Simulation summary

| crystal | symmetry | method | remark | calculated band gap [eV] |
|---|---|---|---|---|
| monoclinic Ni30OsSi9 | No. 8 | DFT-r2SCAN | - | 0.0 |
| monoclinic LiB22N22 | No. 12 | r2SCAN+D4 | - | 0.5 |
| monoclinic In2GeI8 | No. 12 | G0W0 with spin-orbit coupling | - | 2.9 |
| InAl4Sb5 | Imm2 | r2SCAN+rVV10 | - | 1.3 |
| monoclinic K2TlIn3O6 | No. 12 | DFT-HSE06 | - | 2.9 |
| monoclinic TlTaF8 | No. 15 | DFT-HSE06 | - | 4.3 |
| orthorhombic DyScS3 | No. 62 | DFT-HSE06 | 4f levels left out | 2.7 |
| tetragonal Be2SiC2 | No. 115 | DFT-r2SCAN | - | 2.4 |
| cubic Zn6CF16 | No. 217 | DFT-HSE06 | - | 6.8 |
| triclinic LiPbCu15Zn7Sn8S32 | No. 1 | r2SCANh | - | 1.1 |
| monoclinic Na2ZnNiO4 | No. 15 | DFT-HSE06 | - | 2.4 |
| triclinic Cs2PtTe2S | No. 2 | DFT-r2SCAN | - | 1.1 |
| Rb2CaSnO4 | Pbcn | DFT-HSE06 | - | 4.2 |
| Gd3O(CO3)3(OH) | R32 | DFT-HSE06 | - | 6.0 |
| Mg5Cd3Hf4O16 | C2 | r2SCAN+rVV10 | - | 3.7 |
| orthorhombic ScAl3O6 | No. 33 | DFT-HSE06 | - | 7.0 |